Simulation summary

phi-AgIn2 (space group I4/mcm) by DFT (LDA) (remark: doubtful: the k-mesh, or the interpolation on it, may be too coarse) -> average DOS within approximately ±0.4 eV of the Fermi level 0.369 states/eV per atom
ordered Ru2ZnSn0.5Ge0.5 (space group #123) by DFT-r2SCAN -> average DOS within approximately ±0.4 eV of the Fermi level 0.865 states/eV per atom
Ta8SbS15 (space group #156) by rVV10 -> average DOS within approximately ±0.4 eV of the Fermi level 0.658 states/eV per atom
Sc2TiRh5B2 (space group #127) by DFT-r2SCAN -> average DOS within approximately ±0.4 eV of the Fermi level 0.269 states/eV per atom
La2Pt3GaSi4 (space group #21), point defect Ba_La, 1 out of 6 by DFT-r2SCAN -> average DOS within approximately ±0.4 eV of the Fermi level 0.329 states/eV per atom
In4N3P (space group P3m1) by DFT-PBEsol -> average DOS within approximately ±0.4 eV of the Fermi level 0.087 states/eV per atom
TiIrGa5 (space group #123), point defect Si_Ga (11-fold site), 5% Si doping by DFT-r2SCAN -> average DOS within approximately ±0.4 eV of the Fermi level 0.422 states/eV per atom
Ca2Ir2GaSi (space group #99) by HSE12+SOC -> average DOS within approximately ±0.4 eV of the Fermi level 0.302 states/eV per atom
Sc3Ni7P4 (space group #12), point defect V_Ni[0] (site 4 of 4), 28 atoms per supercell by DFT (LDA) -> average DOS within approximately ±0.4 eV of the Fermi level 0.612 states/eV per atom
EuPt4In (space group F-43m), Ba substituting for Eu, 1 in 4 by DFT-r2SCAN -> average DOS within approximately ±0.4 eV of the Fermi level 1.136 states/eV per atom, degree of spin polarisation around EF 68.92 %, M_tot per cell 19.99 Bohr magnetons, largest atomic spin magnetic moment 6.712 Bohr magnetons
Nb2CN (space group P3m1), W substituting for Nb (site 3 of 4), 25% W by WC -> average DOS within approximately ±0.4 eV of the Fermi level 0.393 states/eV per atom
CaFe2Ni3 (space group #191), point defect Na_Ca, 1 out of 6 by DFT-r2SCAN -> average DOS within approximately ±0.4 eV of the Fermi level 0.526 states/eV per atom, degree of spin polarisation around EF -51.03 %, M_tot per cell 45.05 Bohr magnetons, largest atomic spin magnetic moment 3.049 Bohr magnetons